First-principles data

Y4ZnAl3 in P4/mmm was studied in HISS, where its computed band gap equals 0.00 eV.
Within SCAN, ZrTaSi in P4/nmm is found to have a density of states within about 0.2 eV of the Fermi level of 0.413 states/eV per atom.
Mg3Hf2TiIr3Ga3 in Imm2 ((001)-plane biaxial strain: +3.6%) was studied in GGA-PBEsol (remark: doubtful), where its static dielectric constant equals 38.6.
Within r²SCAN+D4, NaLaTe2 in R-3m is found to have a lowest optical phonon at the zone centre (negative if imaginary) of 88.78 cm⁻¹, a mean electronic relative permittivity of 6.362, a long-wavelength refractive index (mean over directions) of 2.522 and a birefringence (extraordinary less ordinary index) of -0.283.
Within MACE-MPA-0 (machine-learned potential), TlInRuH6 in P312 is found to have a formation energy of -0.01 eV/atom.
Within PET-OMAD-S+D3(BJ) (machine-learned potential), Mg2CdZnTe4 in I-42m is found to have a shear modulus (Hill average) of 13.22 GPa, a Young's modulus (Hill average) of 36.00 GPa, an elastic constant C11 of 53.83 GPa, an elastic constant C12 of 38.27 GPa, an elastic constant C13 of 37.83 GPa and an elastic constant C33 of 54.14 GPa.
Within vdW-DF, Ca2Ag2SeTeF2 in P4mm is found to have a formation energy of -2.08 eV/atom.
Within vdW-DF3-opt2, SrMg2Y in P4/mmm is found to have a computed band gap of 0.00 eV.